PBEsol on r2SCAN geometries predicts that Fe(V) in V2N [P-31m, No. 162] (rich limits set by the pure elements or spontaneous vacancies, ignoring other compounds) (remark: not checked against measurements) has a Fe impurity formation energy in the V-rich limit, referenced to bulk Fe of 1.70 eV and a Fe impurity formation energy in the N-rich limit, referenced to bulk Fe of 0.01 eV. HSE06+D3(BJ) predicts that an interstitial O defect in the near-interface region of an amorphous HfO2/monolayer MoS2 stack (0.1 Å into the monolayer MoS2 from interface 1, bonded to 1 S at charge 0, bonded to 1 H + 1 Hf at charge -2) (remark: one site in one model; the defect moves or rebonds away from this site) has a net spin moment, q = -2 of 0.00 μ_B, a shortest bond length of the O atom, to H, charge state -2 of 0.993 Å and an intrinsic atomic orbital (IAO) partial charge of O in charge state -2 of -0.83 e. HSE06 on r2SCAN geometries gives an O atom (bonded to 2 Ga and 1 Zn; 3.04 Å from the defect) at an O vacancy (charge 0; the missing O was bonded to 1 Ga and 2 Zn; nearest metals Ga at 1.5 Å, Zn at 1.6 Å, Zn at 1.8 Å, Zn at 2.9 Å and Zn at 3.8 Å) in amorphous Ga-Zn-O with Ga:Zn = 1:1 (remark: such values missed their lab check; a learned potential made the glass) a ¹⁷O quadrupolar coupling constant C_Q of 5.04 MHz. PBEsol predicts that the band of the Al-O stretch of OH2 bonded to Al (mixed with the motion of the slab's own bonds; 3 modes per cell) on AlN(0001) with H2O on one quarter of the topmost Al atoms and OH on all the others (1.0 nm² cell) (remark: not checked against measurements; the slab has an unscreened polarization field) has an infrared band strength per cell for out-of-plane polarisation of 6.7 km/mol. RPBE predicts that H diffusion along the Σ5 (001) twist grain boundary in fcc Rh (remark: the same calculation in r2SCAN missed its lab check) has an energy of the segregated solute minus that at its most stable site in bulk Rh of -0.23 eV. r2SCAN+rVV10 predicts that an O atom (in CO; bonded to C) of the adsorbed product of the step W(CO)6 → W(CO)5* + CO* on pristine iridium (111) substrate (coverage 0.98 per nm²) (remark: the product may have lower forms) has a d(O–C) of 1.15 Å and a z coordinate relative to the highest non-hydrogen atom of the slab without adsorbate of 3.2 Å. HSE06-D3//r2SCAN+rVV10 predicts that NH2 on β-Si3N4(0001) (6.0 Cl/nm², 6.0 NH/nm²) (coverage 0.67 per nm², reacted: its N on 1 Si, Cl came loose from the slab, and in the surface 1 Si-Cl bond opened) (remark: not checked against measurements; other products may be lower) has a ΔE_ads, reactive, from the gas phase (exothermic < 0) of -0.81 eV. r²SCAN gives the P(Ge)-P(Ge) complex in Ge (at the measured lattice, charge 0, D3d symmetry) (remark: the cell may be too small; may depend on the cell's size and k-points) an average distance between the other phosphorus atom of the defect pair and 3 neighboring germanium atoms of 2.354 Å, an average P–Ge bond length over 3 bonds to one of the two P atoms in the defect of 2.354 Å and a total spin moment m_spin of 0 μ_B.